Calculated properties

| crystal | symmetry | method | average volume per atom [Å³ per atom] |
|---|---|---|---|
| Ag4BaSb2 | No. 166 | rev-vdW-DF2 | 24.3 |